## CdAlSbSe (R3m, rhombohedral)
DFT (r2SCAN) results
mean atomic volume: 29.0 A^3/atom

## Pt2PdSe6 (P-31m)
rVV10 results
mean atomic volume: 21.5 A^3/atom

## intermetallic ZrAuCu2Ni2 (Imm2, orthorhombic)
SevenNet-0 (machine-learned potential) results
mean atomic volume: 13.8 A^3/atom

## In2GaP2As (I-4m2, tetragonal)
hybrid DFT (HSE06) results
mean atomic volume: 24.7 A^3/atom

## NaLi2WO3F3 (R3, rhombohedral)
DFT (r2SCAN) results
mean atomic volume: 11.1 A^3/atom

## FrAuI2Cl (I4/mmm, tetragonal)
hybrid DFT (HSE06) results
mean atomic volume: 41.5 A^3/atom

## intermetallic PdAu2Sn6 (C2/m, monoclinic)
DFT (PBEsol) results
mean atomic volume: 25.6 A^3/atom

## niobium tungsten nickel germanide NbW3Ni4Ge4 (Pm, monoclinic)
hybrid DFT (HSE06) results
mean atomic volume: 13.5 A^3/atom

## Sc5GeS5 (C2/m, monoclinic)
hybrid DFT (HSE06) results
mean atomic volume: 19.7 A^3/atom

## intermetallic W4Ru3Ni (Fmmm, orthorhombic)
SevenNet-l3i5 (machine-learned potential) results
mean atomic volume: 14.6 A^3/atom

## FeCoGa (I4mm)
MACE-MPA-0 (machine-learned potential) results
mean atomic volume: 12.2 A^3/atom

## NbMo3Cu2Al6 (P3m1)
PET-OMat-S (machine-learned potential) results
mean atomic volume: 14.5 A^3/atom